## Fr8ZrSnTe8 (Amm2)
r2SCAN50 results
theoretical band gap: 4.25 eV